Calculated properties

With r2SCAN meta-GGA, we obtain for hexagonal NiNb3S6 (P6322) a highest magnetic moment on any atom of 1.22 μ_B, a Js of 0.00 T, a Fermi-level spin polarization magnitude of 0.00 % and an energy of the lowest non-ferromagnetic order relative to the ferromagnetic state of -14 meV per magnetic atom.
Calculations on cubic Sc6In2O (Fm-3m) with r2SCAN meta-GGA yield a highest magnetic moment on any atom of 0.30 μ_B, a Js of 0.24 T, a Fermi-level spin polarization magnitude of 74 % and an energy of the lowest non-ferromagnetic order relative to the ferromagnetic state of 18 meV per magnetic atom.
With r2SCAN meta-GGA, we obtain for MnRuSn4 (I422) (remark: the magnetic order is undecided) a highest magnetic moment on any atom of 3.55 μ_B, a Js of 0.00 T, a Fermi-level spin polarization magnitude of 0.00 % and an energy of the lowest non-ferromagnetic order relative to the ferromagnetic state of -1 meV per magnetic atom.
With r2SCAN meta-GGA, we obtain for Gd2TeO6 (P212121) (remark: the magnetic order is undecided) a highest magnetic moment on any atom of 6.87 μ_B, a Js of 0.00 T and an energy of the lowest non-ferromagnetic order relative to the ferromagnetic state of -1 meV per magnetic atom.
Calculations on hexagonal Gd2Mg3Cd (P63/mmc) with r2SCAN meta-GGA (remark: the magnetic order is undecided) yield a highest magnetic moment on any atom of 7.70 μ_B, a Js of 1.29 T, a Fermi-level spin polarization magnitude of 39 % and an energy of the lowest non-ferromagnetic order relative to the ferromagnetic state of 2 meV per magnetic atom.
Calculations on ScCl (R-3m) with rev-vdW-DF2 (remark: the magnetic order is undecided) yield a highest magnetic moment on any atom of 0.35 μ_B, a Js of 0.19 T, a Fermi-level spin polarization magnitude of 75 % and an energy of the lowest non-ferromagnetic order relative to the ferromagnetic state of 1 meV per magnetic atom.
Calculations on monoclinic AuIn15Se16S8 (Cm) with r²SCAN+rVV10 yield a highest magnetic moment on any atom of 0.34 μ_B and a Js of 0.02 T.
With r2SCAN meta-GGA, we obtain for tetragonal UPt2Zn4 (P42/mnm) a highest magnetic moment on any atom of 2.41 μ_B, a Js of 0.00 T, a Fermi-level spin polarization magnitude of 0.00 % and an energy of the lowest non-ferromagnetic order relative to the ferromagnetic state of -9 meV per magnetic atom.
With r2SCAN meta-GGA, we obtain for orthorhombic HfTi (Cmcm) (remark: the magnetic order is undecided) a highest magnetic moment on any atom of 0.20 μ_B, a Js of 0.05 T, a Fermi-level spin polarization magnitude of 9 % and an energy of the lowest non-ferromagnetic order relative to the ferromagnetic state of 2 meV per magnetic atom.
Calculations on tetragonal EuNiIn5 (P4/mmm) with BEEF-vdW yield a highest magnetic moment on any atom of 6.83 μ_B, a Js of 0.00 T, a Fermi-level spin polarization magnitude of 0.00 % and an energy of the lowest non-ferromagnetic order relative to the ferromagnetic state of -9 meV per magnetic atom.
Calculations on rhombohedral Y3Mg2CrS8 (R-3m) with r2SCAN meta-GGA yield a highest magnetic moment on any atom of 2.86 μ_B, a Js of 0.00 T and an energy of the lowest non-ferromagnetic order relative to the ferromagnetic state of -3 meV per magnetic atom.
Calculations on Sr23Ca8CuO32 (Pmmm) with r²SCAN0 (remark: the magnetic order is undecided) yield a highest magnetic moment on any atom of 0.78 μ_B and a Js of 0.01 T.